Simulation summary

r2SCAN+rVV10 on rescaled r2SCAN geometries predicts that C at a vacancy trap on the Al sublattice of Al3 Ti1 (I4/mmm) (the lowest of the inequivalent Al sites, C next to 2 Ti and 3 Al, including the vacancy's formation, C taken from CH4 with release of H2, removed Al referred to the pure element) (remark: not checked against measurements) has an E_sol (no ZPE) of 3.67 eV and a solution energy E_sol with r²SCAN ZPE of 3.10 eV.
harmonic transition-state theory on r2SCAN+rVV10//rev-vdW-DF2 gives the reaction Ru(CH2CHCH2)(CH2CCH2)(cod)* → Ru(CH2CHCH2)(cod)* + CH2CCH2* on Ru(0001) (cod: 1,5-cyclooctadiene) (remark: the same calculation in rev-vdW-DF2 missed its lab check on barriers; a bond is so stretched that an adsorbate may be little more than its pieces; the barrier may be far too high, as the path may not begin at the reactant's lowest pose) a log10 of the forward rate constant in s⁻¹ at 200 °C of 6.7, a log10 of the forward rate constant in s⁻¹ at 300 °C of 7.8 and a log10 of the forward rate constant in s⁻¹ at 400 °C of 8.5.
RPBE gives Cl in bcc Mo (at the Σ3 (110) twist GB) (1.19 solute atoms per nm²) (remark: the same calculation in r2SCAN missed its lab check) a ΔE_seg of the lowest-energy segregation site vs. the most stable bulk Mo site (negative = favourable) of -0.53 eV.
r2SCAN+rVV10//rev-vdW-DF2 predicts that CH₂CHCH₂/CoSi₂(111) (Si-terminated, Si precoverage 16.1 nm⁻²) (1.12 nm² cell) (remark: the same calculation in rev-vdW-DF2 missed its lab check on clean surfaces) has a formation energy ΔEf with respect to gaseous CH₄ and H₂ of 2.06 eV and an adsorption energy penalty vs. the clean surface (positive = weaker binding) of -0.42 eV.